Simulation summary

| Compound | Symmetry | Theory | Remark | Result |
|---|---|---|---|---|
| hexagonal GaS | #187 | PBE+D3(BJ) | - | lowest q = 0 optical phonon frequency ν_opt (minus sign if imaginary) 26.21 cm^-1 |
| D019 Fe3Ge | #194 | PBEsol | doubtful: it includes the strain energy of another functional's geometry | formation energy per atom -0.1 eV atom⁻¹ |